[r²SCAN+rVV10] Ba₂SrI₆ [P-62m], 300 K: a-axis κph within one 100 nm crystallite = 0.46 W/m·K, lattice thermal conductivity along the b axis within a single 100 nm grain = 0.46 W/m·K, κL ∥ c (within one 100 nm grain) = 0.56 W/m·K
[r²SCAN+rVV10] In₇S₁₀ [R32], 600 K: a-axis κph within one 100 nm crystallite = 0.42 W/m·K, lattice thermal conductivity along the b axis within a single 100 nm grain = 0.42 W/m·K, κL ∥ c (within one 100 nm grain) = 0.69 W/m·K
[r²SCAN+rVV10] LaI₃ [Cmcm], 600 K: a-axis κph within one 100 nm crystallite = 0.87 W/m·K, lattice thermal conductivity along the b axis within a single 100 nm grain = 0.20 W/m·K, κL ∥ c (within one 100 nm grain) = 0.77 W/m·K
[DFT-r2SCAN] Zn₂InPN₄ [Pmn2₁], 600 K: a-axis κph within one 100 nm crystallite = 6.0 W/m·K, lattice thermal conductivity along the b axis within a single 100 nm grain = 4.4 W/m·K, κL ∥ c (within one 100 nm grain) = 6.0 W/m·K